| formula | space group | case | theory | remark | result |
|---|---|---|---|---|---|
| clean W(110) | - | reaction MoCl5 → MoCl4* + Cl* at a full inhibitor layer of trimethylamine (bound by NMe3 → C3H8N* + ½ H2; 3.4 per nm²), surface cell area 1.48 nm², p = 10 Pa | transition-state theory on r2SCAN+rVV10 | not checked against measurements; the product can fall back, so it assumes a further step that takes 1 s; with estimated vibrations | log10 of the site-normalized net reaction rate in s⁻¹ at 250 °C, with competing channels neglected -1.5; log10 of the site-normalized net reaction rate in s⁻¹ at 400 °C, with competing channels neglected -1.0; log10 of the site-normalized net reaction rate in s⁻¹ at 550 °C, with competing channels neglected -0.6 |
| uncovered TiN(100) vs. amorphous Si3N4 functionalized with NH2 at 4.3/nm² and NH at 4.3/nm² | - | initial uptake of RuO4 after the inhibitor thiophene (100 Pa; a layer with a one-molecule gap in each cell wherever it stays), 10 Pa precursor partial pressure | transition-state theory on rev-vdW-DF2//r2SCAN+rVV10 (no better than guessing on published processes) | this method missed its lab check on sticking probabilities; first steps on ideal surfaces, not a film's selectivity; one patch of a glass that a learned potential made; the slab has a lower form; this approach missed its lab check on selectivity | lg of the uptake rate on TiN(100) relative to that on Si3N4, at 150 °C 9.5; lg of the uptake rate on TiN(100) relative to that on Si3N4, at 250 °C 9.0 |
| amorphous InGaZnO4 | - | In atom (bonded to 5 O; 3.38 Å from the defect) at an O vacancy holding one H (charge -1; as H on metal; the missing O was bonded to 2 In and 1 Ga; nearest metals Ga at 2.1 Å, Ga at 2.3 Å, In at 2.6 Å, In at 2.8 Å and In at 3.5 Å) | r²SCAN | such values missed their lab check, which had only other elements; a learned potential made the glass; it may ionize in a larger cell; metals trap two of the electrons, and in HSE06 such forms are almost never as stable as charge +1 | quadrupole coupling constant C_Q of ¹¹⁵In -240 MHz; asymmetry ηQ of the quadrupole coupling tensor 0.22 |
| the reaction Ir(acac)(CO)2(g) + 15/4 O2(g) → Ir(s) + 3 CO2(g) + 4 CO(g) + 2 H2(g) + 3/2 H2O(g) | - | acac: acetylacetonate | ωB97M(2) with measured sublimation enthalpies | the same calculation in ωB97M-V missed its lab check | reaction enthalpy at 298 K -12.72 eV |
| gas-phase reaction PH2(NiPr2) → PH + HNiPr2 | - | - | transition-state theory on ωB97M-V//PBE0-D3(BJ) | not checked against measurements; the products need a change of spin | log10[k∞(200 °C)/s⁻¹] -10.8; log10[k∞(300 °C)/s⁻¹] -6.5; log10[k∞(400 °C)/s⁻¹] -3.5 |
| gaseous Mo(NH3) | - | name: amminemolybdenum | r2SCAN-D4//ωB97X-D3(BJ) | not checked against measurements; the ion is at best metastable | first VDE of the corresponding monoanion 0.26 eV |
| alpha-quartz SiO2 | - | Ge-Ge pair (Ge_Si–Ge_Si), in the q = 0 charge state | r²SCAN | - | Bader charge on a single O atom at 0.7 Å from the defect centre -1.27 e; mean Bader charge on 2 O atoms at 2.3 Å from the defect centre -1.46 e; Bader charge on a single O atom at 2.7 Å from the defect centre -1.46 e; Bader charge on a single O atom at 2.8 Å from the defect centre -1.46 e; mean Bader charge on 2 O atoms at 2.9 Å from the defect centre -1.46 e; mean Bader charge on 2 Si atoms at 3.5 Å from the defect centre 3.25 e |
| GaAs | F-43m | Tl on Ga's site at the antiphase boundary on (110), after sliding sideways from the ideal structure, charge 0, relative to its site in the bulk | r2SCAN (VASP) | not checked against measurements; the reference site may not be converged | E_site at d = 0.9 Å from the fault center (neighbors: 1 Ga, 3 As) -0.191 eV; segregation energy at a site with 4 arsenic neighbours, 3.0 Å from the fault centre -0.080 eV; segregation energy at a site with 4 arsenic neighbours, 5.0 Å from the fault centre 0.013 eV; segregation energy at a site with 4 arsenic neighbours, 7.0 Å from the fault centre -0.046 eV |
| bare Mo(110) | - | surface Mo atom (bonded to 10 Mo, and to Br of the adsorbate; level with the adsorbate-free surface's top heavy atom; one of 2 alike) beside intact adsorbed HBr, coverage 0.89 per nm² | PBEsol ΔSCF on r2SCAN+rVV10 geometries | at best metastable, as a reacted form is lower | binding energy of the Mo 3d5/2 photoemission line (zero at the Fermi level, calibrated using one measured line) 227.72 eV; Mo 3d5/2 core-level shift with respect to the substrate line -0.18 eV |
| a-Al2SiO5 | - | reaction Si-O + H2O → Si-OH + H-O of one molecule with one Si-O bond, at a representative 1.66 Å Si–O bond, with the attacked Si coordinated by 4 O, and the leaving O by 1 Si and 2 Al at 106° and 116° to that bond | r2SCAN on r2SCAN+rVV10 geometries | the same calculation in r2SCAN+rVV10 missed its lab check on reaction energies; a learned potential made the glass; other bonds change too; the search is unsure in glasses with a metal; the attacked bond doesn't fully break | product-state energy with the free molecule plus empty glass as the zero of energy (negative = more stable) 1.13 eV |
| amorphous GaZnO_x (Ga/Zn = 2/1) | - | O atom (bonded to 2 Ga and 2 Zn; 3.55 Å from the defect) at interstitial H (charge +1; as a hydroxyl; nearest metals Ga at 2.4 Å, Ga at 2.5 Å, Zn at 2.8 Å, Zn at 2.9 Å and Zn at 3.3 Å) | LAK on r2SCAN geometries | such values missed their lab check; a learned potential made the glass; includes a lasting rearrangement of the glass | ¹⁷O quadrupolar coupling constant C_Q 2.69 MHz |
| 4H-SiC(0001) surface whose top silicon atoms each carry one chemisorbed OH | - | N atom (in C8H25HfN4; bonded to 2 C and Hf) of reacted Hf(NMe2)4 (turned into C8H25HfN4 (with H from the slab, on O)), adsorbed at an areal density of 1.02/nm² | PBEsol ΔSCF on r2SCAN+rVV10 geometries | not checked against measurements; an idealized termination; other products may be lower | core-level shift (CLS) of N 1s referenced to the N atom with 2 C and one Hf as nearest neighbors in an isolated Hf(NMe2)4 molecule -0.66 eV |
| wurtzite-phase Al0.67Sc0.33N(0001) layer between two aluminum (111) contacts held at the same potential | - | 8 cation planes thick, ordered alloy with zigzag chains of the rarer cation, fcc Al strained to fit the film, abrupt single-domain model, with 1/3 F added for each outermost cation at its top interface, at the top electrode | r2SCAN+rVV10 | this method missed its lab check; an electrode reconstructed; includes any change in the interface's bonding | n-type SBH difference between polarization states (away from minus toward the electrode) 1.01 eV; thick-film-scaled ΔΦB for electrons (P away from electrode − P toward electrode) 1.05 eV; effective screening length λ_eff 0.044 angstrom |
| the reaction RhH* + H* → Rh* + H2* on Rh(111) | - | - | optB88-vdW//rev-vdW-DF2 | the same calculation in rev-vdW-DF2 missed its lab check | barrier height from the separately adsorbed reactants 0.68 eV |
| HfZrO4 | Pc | Ti on Hf's site, polar orthorhombic phase, Hf and Zr in alternate (001) planes, charge +2, spin 1, about C1 symmetry, nucleus: Ti with 7 O at 1.90 to 2.21 Å, part of the defect, 2.21 Å from the atom with the most spin | HSE06 | transition-metal guests' couplings missed their lab check; a lower, rearranged state exists; the orbital term is left out, and may be large | anisotropic HFCC b(⁴⁷Ti) in A∥ = A_iso + 2b 0.11 MHz |
| isolated neutral Ru–Re diatomic system | - | lowest electronic state found, relative to the separated-atom limit | scalar-relativistic CCSD(T) | not checked against measurements; lacks spin-orbit coupling, which matters here; less sure, as one determinant describes the pair poorly | two-body interaction energy at 1.8 Å separation -0.511 eV |
| D022 Al3Nb(112) / 2.4 O atoms per nm² / D022 Al3Nb(112) junction | - | stacking from bottom to top, close-packed rows parallel, leads aligned | r²SCAN | this method missed its lab check; an idealized interface | W_sep (weakest cleavage plane) 2.74 J/m^2 |
| a-ZrO2 | - | reaction Zr-O + H2 → Zr-H + H-O of one molecule with one Zr-O bond, at one 2.16 Å bond picked for a low product, with the attacked Zr bonded to 6 O, and the leaving O to 3 Zr at angles of 101° and 102° to the bond, with the molecule beside it, before it reacts | r2SCAN+rVV10 | a learned potential made the glass; other bonds change too | Zr–O distance (attacked atom to leaving atom) 2.10 angstrom; separation between the Zr under attack and the incoming molecule's attacking H 2.30 angstrom; H–H separation between the attacking and transferring atoms of the molecule 0.76 angstrom; distance between the leaving O and the transferred H 3.48 angstrom |
| ferroelectric Pca21-phase HfO2 with uncompensated V_O (1.56% of O sites) | - | homogeneous switching, Pca2_1 → Pbcm → Pca2_1 with O crossing the cation planes, stress-free Hf32O63 cell | LDA | the same calculation in r2SCAN+rVV10 missed its lab check; real films switch at far lower fields | intrinsic coercive field from the maximum slope of the switching path, forward 18.4 MV/cm; intrinsic Ec from the steepest slope of the path (backward) 18.5 MV/cm |
| the gas-phase dissociative electron attachment e⁻ + SiH3(Me-amd) → SiH2(Me-amd) + H⁻ | - | Me-amd: N,N'-dimethylacetamidinato | CCSD(T)//ωB97X-D3(BJ) | not checked against measurements | 0 K thermochemical threshold energy 3.17 eV |
| gas-phase reaction Ru(CO)4(NH3) → Ru(CO)3(NH3) + CO | - | - | a collision-limit estimate on ωB97M-V//PBE0-D3(BJ) | not checked against measurements | log10 k∞ (s⁻¹), upper bound, 200 °C 6.5; log10 k∞ (s⁻¹), upper bound, 300 °C 8.5; log10 k∞ (s⁻¹), upper bound, 400 °C 9.9 |
| the gas-phase reaction YCp2Cl → YCp2 + Cl | - | - | ωB97M(2)//PBE0-D3(BJ) | not checked against measurements | bond-breaking enthalpy at 298 K 530.7 kJ mol⁻¹ |
| F-43m GaAs with [C_As] = 1.4×10²¹ cm⁻³ (6.25% of As sites) | - | neutral dopants in a periodic supercell, undoped r2SCAN lattice parameters | r²SCAN | not checked against measurements | change in the Fermi level's distance below the VBM on including SOC (rigid bands of the undoped host holding as many holes) 0.102 eV |
| β-Si3N4(0001) (NH2: 6.0 nm⁻², NH: 6.0 nm⁻²) | - | band of the symmetric C-H stretch of CH3 bonded to C (mixed with the symmetric C-H stretch of CH2 bonded to two C; one mode per cell) at the reacting site after the step N-H* + Si(nPr)Cl3 → N-Si(nPr)Cl2* + HCl, lateral cell size 1.5 nm² | rev-vdW-DF2 | the product may have lower forms | bond length averaged over the stretching bonds 1.103 angstrom |
| the second transition state in the aqueous cleavage of the Ga-As bond of Ga(OH)2(H2O)-AsH2 (a cluster model of GaAs) by water | - | 6 further explicit waters, in pure water, hydrolysis; at this point: Ga-As breaks | B3LYP-D4/C-PCM | - | Ga(central)–As(leaving) bond length 3.320 angstrom; imaginary frequency magnitude 40 cm-1 |
| gaseous AsO2(OH) | - | name: hydroxodioxoarsenic | ωB97X-D3(BJ) | - | zero-point energy correction 0.563 eV; ω_min (harmonic) 267 cm-1; highest harmonic frequency ω_max 3812 cm-1 |
| wurtzite-structure AlN containing 8.33 at.% zinc and 8.33 at.% hafnium relative to total cations | - | (0001) film, equibiaxial strain +3%, one SQS realization, cell contents Al40Zn4Hf4N48 | PBEsol | the same calculation in r2SCAN+rVV10 missed its lab check | electromechanical coupling factor kt² 22.4 % |
| gas-phase reaction Pt(Me-amd)2 + H2O → Pt(OH)(Me-amd) + HMe-amd | - | Me-amd: N,N'-dimethylacetamidinato | transition-state theory on ωB97M(2)//PBE0-D3(BJ) | not checked against measurements; the saddle lies below the separated products; the barrier from the reactants' complex may be much higher | log10 of the reaction frequency per molecule (s⁻¹) in 100 Pa of co-reactant at 200 °C -7.7; log10 of the reaction frequency per molecule (s⁻¹) in 100 Pa of co-reactant at 300 °C -4.7; log10 of the reaction frequency per molecule (s⁻¹) in 100 Pa of co-reactant at 400 °C -3.3 |
| wurtzite-structure AlN containing 8.33 at.% calcium and 8.33 at.% tin relative to total cations | - | σ = 0, monodomain, single SQS configuration, Al40Ca4Sn4N48 | LDA | not checked against measurements | piezoelectric stress coefficient e33 1.64 C/m2; piezoelectric stress coefficient e31 -0.68 C/m2; piezoelectric stress coefficient e15 -0.43 C/m2; thin-film piezoelectric stress constant e31,f (clamped) -1.29 C/m2 |
| Ru(0001), with a quarter layer of O in hcp hollows (2×2) | - | C atom (bonded to 3 H and C; one of 3 alike) of intact adsorbed GaEt3, coverage 0.99 per nm² | PBEsol ΔSCF on r2SCAN+rVV10 geometries | not checked against measurements; at best metastable, as a reacted form is lower | ΔBE (C 1s, adsorbate-free surface WF added) vs. C bonded to 3 H and C in TEGa gas -1.15 eV |
| adsorbate-free RuAl(110) | - | etch step CCl4(g) → CCl3 (on 1 Ru) + Cl (on 1 Ru), where the CCl3 is held only through its Cl, with no bond from its C to the surface (CCl4 breaking its C-Cl bond), lateral cell area of 1.00 nm² | transition-state theory on rev-vdW-DF2//r2SCAN+rVV10 | not checked against measurements; its electronic state is in doubt; r2SCAN+rVV10's magnetism here may be an artefact | base-10 logarithm of the forward rate constant in s⁻¹ at 25 °C, with the adsorbed state as the initial state 10.8; base-10 logarithm of the forward rate constant in s⁻¹ at 250 °C, with the adsorbed state as the initial state 11.9 |
| gaseous Sn(NEtMe)2 | - | name: bis(ethylmethylamido)tin | binary-encounter-Bethe (BEB) theory on Hartree-Fock orbitals with an ωB97M-V threshold | not checked against measurements | Maxwell-averaged electron ionisation rate coefficient ⟨σv⟩ at Te = 2 eV 1.1e-15 m³/s; Maxwell-averaged electron ionisation rate coefficient ⟨σv⟩ at Te = 3 eV 6.8e-15 m³/s; Maxwell-averaged electron ionisation rate coefficient ⟨σv⟩ at Te = 5 eV 3.8e-14 m³/s; Maxwell-averaged electron ionisation rate coefficient ⟨σv⟩ at Te = 10 eV 1.8e-13 m³/s |